formula, system, method, remark, nuclear quadrupole coupling constant C_Q of ⁷¹Ga [MHz]
a-InGaZnO4 cooled at a rate of 3 × 10¹² K/s, "Ga atom (bonded to 5 O; 2.92 Å from the defect) at an O vacancy holding one H (charge -1; as H on metal; the missing O was bonded to 3 In; nearest metals In at 1.6 Å, In at 2.1 Å, In at 2.2 Å, Ga at 2.9 Å and Ga at 3.5 Å)", HSE06 on r2SCAN geometries, "such values missed their lab check; a learned potential made the glass; metals trap two of the electrons, and in HSE06 such forms are almost never as stable as charge +1", -15.8